Computed values

compound  space group  functional  result
W3Mn20C6  R-3m, #166  r²SCAN  number of electrons in occupied 5d states per W atom 5.0; barycentre of the filled part of the W 5d band referenced to the Fermi energy -2.97 eV; number of electrons in occupied 3d states per Mn atom 5.7; barycentre of the filled part of the Mn 3d band referenced to the Fermi energy -2.58 eV; number of electrons in occupied 2p states per C atom 3.5; barycentre of the filled part of the C 2p band referenced to the Fermi energy -5.20 eV
Pd7Ga2Sn  I4/mmm  r²SCAN  number of electrons in occupied 4d states per Pd atom 9.3; barycentre of the filled part of the Pd 4d band referenced to the Fermi energy -2.93 eV; number of electrons in occupied 4s states per Ga atom 1.2; barycentre of the filled part of the Ga 4s band referenced to the Fermi energy -7.03 eV; number of electrons in occupied 4p states per Ga atom 2.1; barycentre of the filled part of the Ga 4p band referenced to the Fermi energy -3.43 eV
V2Mn2Fe2GeSi  P-4m2, #115  r²SCAN  number of electrons in occupied 3d states per V atom 3.9; barycentre of the filled part of the V 3d band referenced to the Fermi energy -2.81 eV; number of electrons in occupied 3d states per Mn atom 6.2; barycentre of the filled part of the Mn 3d band referenced to the Fermi energy -1.85 eV; number of electrons in occupied 3d states per Fe atom 7.1; barycentre of the filled part of the Fe 3d band referenced to the Fermi energy -2.16 eV
La2Ga3Al2  Cmcm, #63  r²SCAN  number of electrons in occupied 4p states per Ga atom 2.2; barycentre of the filled part of the Ga 4p band referenced to the Fermi energy -2.59 eV; number of electrons in occupied 3p states per Al atom 1.9; barycentre of the filled part of the Al 3p band referenced to the Fermi energy -3.21 eV
ErCoIn5  P4/mmm, #123  r²SCAN  number of electrons in occupied 5d states per Er atom 2.5; barycentre of the filled part of the Er 5d band referenced to the Fermi energy -2.55 eV; number of electrons in occupied 3d states per Co atom 8.0; barycentre of the filled part of the Co 3d band referenced to the Fermi energy -1.36 eV; number of electrons in occupied 5s states per In atom 1.1; barycentre of the filled part of the In 5s band referenced to the Fermi energy -5.93 eV
C18H10Br2N2O2S  C2/c  r2SCAN+rVV10  number of electrons in occupied 2p states per N atom 3.5; N 2p-band center vs. VBM (occupied states) -3.23 eV; number of electrons in occupied 3p states per S atom 1.7; S 3p-band center vs. VBM (occupied states) -7.23 eV; number of electrons in occupied 4p states per Br atom 5.0; Br 4p-band center vs. VBM (occupied states) -2.20 eV
Ca3Hf2TaN6  C2/m, #12  r²SCAN  number of electrons in occupied 5d states per Hf atom 2.1; barycentre of the filled part of the Hf 5d band referenced to the Fermi energy -4.64 eV; number of electrons in occupied 5d states per Ta atom 2.8; barycentre of the filled part of the Ta 5d band referenced to the Fermi energy -4.99 eV; number of electrons in occupied 2p states per N atom 4.4; barycentre of the filled part of the N 2p band referenced to the Fermi energy -4.22 eV
PtIrTe3  R-3m, #166  r2SCAN+rVV10  number of electrons in occupied 5p states per Te atom 4.0; barycentre of the filled part of the Te 5p band referenced to the Fermi energy -3.53 eV
Ca6IrSb2  P-62m, #189  r2SCAN+rVV10  number of electrons in occupied 5d states per Ir atom 8.8; barycentre of the filled part of the Ir 5d band referenced to the Fermi energy -1.99 eV; number of electrons in occupied 5s states per Sb atom 1.8; barycentre of the filled part of the Sb 5s band referenced to the Fermi energy -9.52 eV; number of electrons in occupied 5p states per Sb atom 4.9; barycentre of the filled part of the Sb 5p band referenced to the Fermi energy -2.65 eV
RbCuIrBr6  C2, #5  r2SCAN+rVV10  number of electrons in occupied 4p states per Br atom 5.4; Br 4p-band center vs. VBM (occupied states) -2.77 eV
BeHI  Cmc21, #36  r2SCAN+rVV10  number of electrons in occupied 1s states per H atom 1.1; H 1s-band center vs. VBM (occupied states) -4.24 eV; number of electrons in occupied 5p states per I atom 5.1; I 5p-band center vs. VBM (occupied states) -1.58 eV
FeRu  P4/mmm, #123  r²SCAN  number of electrons in occupied 3d states per Fe atom 6.4; barycentre of the filled part of the Fe 3d band referenced to the Fermi energy -3.52 eV; number of electrons in occupied 4d states per Ru atom 7.5; barycentre of the filled part of the Ru 4d band referenced to the Fermi energy -2.73 eV
Bi7O5F11  C2  r²SCAN  number of electrons in occupied 6s states per Bi atom 1.8; Bi 6s-band center vs. VBM (occupied states) -7.39 eV; number of electrons in occupied 6p states per Bi atom 1.2; Bi 6p-band center vs. VBM (occupied states) -3.32 eV; number of electrons in occupied 2p states per O atom 5.0; O 2p-band center vs. VBM (occupied states) -1.82 eV
Sr4Au2N  I4/mmm, #139  r²SCAN  number of electrons in occupied 5d states per Au atom 9.9; barycentre of the filled part of the Au 5d band referenced to the Fermi energy -4.44 eV; number of electrons in occupied 2p states per N atom 4.9; barycentre of the filled part of the N 2p band referenced to the Fermi energy -1.63 eV
Sr4Mg3Ag  P4/mmm, #123  r²SCAN  number of electrons in occupied 4d states per Ag atom 9.9; barycentre of the filled part of the Ag 4d band referenced to the Fermi energy -4.73 eV
Er11In6Ge4  I4/mmm, #139  r²SCAN  number of electrons in occupied 4s states per Ge atom 1.3; barycentre of the filled part of the Ge 4s band referenced to the Fermi energy -8.34 eV; number of electrons in occupied 4p states per Ge atom 3.2; barycentre of the filled part of the Ge 4p band referenced to the Fermi energy -2.07 eV